Relaxed structures from a DFT study of the aqueous oxidation of the In-N bond of In(OH)2(H2O)-NH2 (a cluster model of InN) by H2O2; 3 further explicit waters, multistep oxidation

They can include metastable forms and fragments. Learned potentials proposed many of the starting structures.

The products' complex (14 H, 1 In, 1 N and 8 O atoms, singlet), relaxed in B3LYP-D4 in a continuum of water:
24
pbc="F F F"
O 0.963 -1.538 1.418
In -0.314 -0.621 -0.021
O -1.531 -2.321 -0.187
O 2.65 0.801 -1.902
N -1.297 1.75 -1.659
O -0.345 -1.065 3.641
O -1.657 0.416 -1.463
O 0.789 1.239 -0.112
O -1.609 0.301 1.71
O 1.032 -1.347 -1.787
H 0.529 -1.465 -2.609
H -2.283 -2.125 -0.764
H 3.52 0.638 -1.507
H 2.053 1.08 -1.143
H 1.828 -1.101 1.403
H -0.422 1.935 -1.089
H 0.263 -1.281 2.862
H -2.049 2.386 -1.356
H 0.186 -0.527 4.247
H 0.915 1.621 0.768
H -1.279 -0.128 2.548
H -2.543 0.049 1.632
H 1.705 -0.637 -1.975
H -1.105 1.938 -2.654

A reactant or product on its own (6 H, 1 In, 1 N and 4 O atoms, singlet), relaxed in B3LYP-D4 in a continuum of water:
12
pbc="F F F"
N -0.663 1.751 0.286
O 0.675 1.279 0.484
In 0.791 -0.778 0.055
O 1.203 -2.067 1.583
O 1.667 -1.403 -1.68
O -1.414 -0.641 -0.244
H -0.947 2.212 1.157
H -0.619 2.484 -0.431
H 0.87 -1.698 2.416
H 1.538 -0.725 -2.362
H -1.409 0.394 -0.104
H -1.693 -0.807 -1.16
